{"compound": "ScTi4Se8", "space_group": "C2", "method": "DFT (r2SCAN)", "volume [Å³ per atom]": 22.2}